HSE06 hybrid DFT predicts that the Ga<sub>i</sub> defect in GaP (charge 0, spin 1/2, about Cs symmetry, nucleus: P with 4 Ga at 2.33 to 2.36 Å, 5.16 Å from the atom with the most spin) (remark: this charge is never the stable one; the state is in doubt; the isotropic part lacks core polarization) has an isotropic ³¹P hyperfine coupling a of 52.4 MHz and an axial ³¹P hyperfine coupling b (A∥ = a + 2b) of 4.07 MHz. HSE06 hybrid DFT predicts that the O<sub>P</sub> defect in InP (charge 0, spin 1/2, about Td symmetry, nucleus: P with 4 In at 2.56 Å, 10.22 Å from the atom with the most spin, mean of 4 alike) (remark: the isotropic part lacks core polarization) has an isotropic ³¹P hyperfine coupling a of 3.65 MHz and an axial ³¹P hyperfine coupling b (A∥ = a + 2b) of 0.07 MHz. DD-PBE0 on HSE06 geometries gives the (Ge<sub>Si</sub>–P<sub>Si</sub>) defect complex in alpha-quartz O<sub>2</sub>Si (charge 0, spin 1/2, about C1 symmetry, nucleus: P with 4 O at 1.49 to 1.55 Å, part of the defect, 3.17 Å from the atom with the most spin) (remark: this charge is never the stable one; the isotropic part lacks core polarization) an isotropic ³¹P hyperfine coupling a of 0.17 MHz and an axial ³¹P hyperfine coupling b (A∥ = a + 2b) of 4.68 MHz. DD-PBE0 on HSE06 geometries gives the P<sub>Si</sub> defect in β-N<sub>4</sub>Si<sub>3</sub> [P6<sub>3</sub>/m, hexagonal] (charge 0, spin 1/2, about C1 symmetry, nucleus: P with 4 N at 1.67 to 1.81 Å, part of the defect and with the most spin) (remark: this charge is never the stable one; the isotropic part lacks core polarization) an isotropic ³¹P hyperfine coupling a of 713 MHz and an axial ³¹P hyperfine coupling b (A∥ = a + 2b) of 123 MHz.